Calculated properties

| crystal | case | method | remark | interatomic force constant along the bond axis, from the Cartesian Hessian [eV/Å²] | weight of the assigned motion in the band [%] |
|---|---|---|---|---|---|
| AlN(10-10) with NH2 and H coadsorbed one per site on all first-layer Al and N atoms respectively | band of the antisymmetric C-H stretch of CH3 bonded to N (mixed with the C-H stretch of CH3 bonded to N; the lower in wavenumber of 2 such; 5 modes per cell) at the reacting site after the step N-H* + Hf(NMe2)4 → N-Hf(NMe2)3* + HNMe2, 0.9 nm² cell | r2SCAN+rVV10 | noisy force constants; the product may have lower forms | 26.4 | 80 |